Calculated properties

Calculations on CaBe15S16 in I-43m with r2SCAN meta-GGA yield a volume of 15.3 Å³ per atom.

Calculations on O2RbY in No. 166 with r2SCAN+rVV10 yield a volume of 16.9 Å³ per atom.

Calculations on Cu4IrLa in No. 65 with r2SCAN meta-GGA yield a volume of 15.6 Å³ per atom.

Calculations on Pt2SnTi in No. 225 with r2SCAN+rVV10 yield a volume of 16.7 Å³ per atom.